DFT results

| Crystal | System | Theory | Remark | Result |
|---|---|---|---|---|
| hydroxylated wurtzite ZnO(0001) surface with 5.6 OH per nm² in bridge sites | N atom (in H3N2; bonded to 2 H and N, and to Zn of the surface; donating an H bond to O) of the adsorbed product of the step OH* + N2H4 → NHNH2* + H2O, adsorbed at an areal density of 0.92/nm² | r2SCAN+rVV10 | the slab has an unscreened polarization field; the product may have lower forms | smallest bond length d(N–H) 1.02 angstrom; N-H bond length (max) 1.04 angstrom; internuclear distance of the nitrogen-nitrogen bond 1.46 angstrom; adsorbate–substrate bond distance d(N–Zn) 2.06 angstrom; H···O distance of the donated hydrogen bond 1.81 angstrom; height h above the top non-H atom of the adsorbate-free slab 0.5 angstrom |
| α-cristobalite SiO2(101) with OSiMe3 and OH coverages of 2.4 and 2.4 nm⁻² | N atom (in a molecule with no bond to the surface; bonded to 3 H; accepting an H bond from O, donating an H bond to O) of intact adsorbed NH3, adsorbed at an areal density of 0.61/nm² | r2SCAN+rVV10 | one of several forms of this termination | smallest bond length d(N–H) 1.01 angstrom; N-H bond length (max) 1.02 angstrom; d(H···A) of the H-bond accepted from O 1.63 angstrom; H···O distance of the donated hydrogen bond 2.16 angstrom; height h above the top non-H atom of the adsorbate-free slab -1.9 angstrom |
| (0001)-oriented β-Si3N4 with surface concentrations of 6.0 × 10¹⁴ NH2/cm² and 6.0 × 10¹⁴ NH/cm² | surface N atom (bonded to 3 H and Si; donating an H bond to N, donating 2 H bonds to O; level with the adsorbate-free surface's top heavy atom) beside reacted trifluoroacetylacetone (enol) (split into C5H4F3O2 (with no bond to the surface) and H (on N)), adsorbed at an areal density of 0.67/nm² | r2SCAN+rVV10 | other products may be lower | smallest bond length d(N–H) 1.02 angstrom; N-H bond length (max) 1.05 angstrom; r(N-Si) 1.82 angstrom; minimum hydrogen–acceptor distance in hydrogen bonds donated to oxygen 1.65 angstrom; H···N distance of the donated hydrogen bond 2.08 angstrom |